Formula	Case	Theory	Remark	Summed infrared intensity of their stretches (after the step, field normal to the surface) [km/mol]
SiO2(101) (α-cristobalite, 4.9 single silanols/nm²)	those unreacted O-H bonds that were held in place (5 per cell) around the step O-H* + Hf(NEt2)4 → O-Hf(NEt2)3* + HNEt2, 1.6 nm² cell	finite-field PBEsol	not checked against measurements; the product may have lower forms; each bond is taken as a local mode	37